Computed values

Ga₂SeS, sheet by r2SCAN meta-GGA (remark: without LO-TO splitting) => highest zone-center phonon 351 cm-1
Pb2Si3CGe4 (R3m), at 4.5 GPa by r2SCAN+rVV10 => density of states within about 0.2 eV of the Fermi level 0.217 states/eV per atom
HfWTiN3 (Imm2) by GGA-PBEsol => density of states within about 0.2 eV of the Fermi level 0.382 states/eV per atom
ZrAl₂O₅ (Cmcm, #63), under biaxial strain of +3% in the (001) plane by LAK => electron effective mass 1.46 m_e